First-principles data

compound; case; functional; remark; result
fluorinated m-HfO₂(1̄11) with 18.3 F/nm²; "top Hf atom (originally bonded to 6 F; already out on the surface, 6.3 Å from its lattice site) carrying 4 OCH3 (the surface has 4 F fewer), reconstructed surface, 1.31 nm² cell"; r²SCAN+rVV10; "includes a rearrangement of the surface; the surface has many rebuilt forms, and lower ones may exist; the surface is metastable, as it has a lower form"; "Bader partial charge on the hafnium atom 2.73 e; total ligand charge from Bader analysis -2.44 e; Δz(Hf), outward positive -1.28 Å; shortest bond distance from the Hf atom to the surface 2.23 Å; CN of Hf to the surface (remaining bonds, excluding ligands) 1"
chlorinated monoclinic HfO₂(1̄11) surface at a Cl coverage of 9.2 nm⁻²; top Hf atom (originally bonded to 4 O and 3 Cl) carrying 4 CF3COO (the surface has 4 Cl fewer), in-plane supercell area: 1.31 nm2; r²SCAN+rVV10; includes the strain of a crowded layer; "Bader partial charge on the hafnium atom 2.75 e; total ligand charge from Bader analysis -2.97 e; Δz(Hf), outward positive 2.50 Å; shortest bond distance from the Hf atom to the surface 2.07 Å; CN of Hf to the surface (remaining bonds, excluding ligands) 3"
Hf on Mo's site in a stack of monoclinic HfO2(010) between Mo(110) electrodes with 5.6 more O per nm²; electrode surface layer at interface 1, local coordination 9×Mo + 2×O, areal concentration 9.4×10¹³ cm⁻²; DFT-HSE06; one site in one model; QTAIM atomic charge of Hf 1.73 e
(1̄11) HfF₄; top Hf atom (originally bonded to 6 F) carrying 2 hfac (the surface has 2 F fewer), in-plane supercell area: 1.78 nm2; r²SCAN+rVV10; -; "Bader partial charge on the hafnium atom 2.89 e; total ligand charge from Bader analysis -1.32 e; Δz(Hf), outward positive 0.08 Å; shortest bond distance from the Hf atom to the surface 2.13 Å; CN of Hf to the surface (remaining bonds, excluding ligands) 4"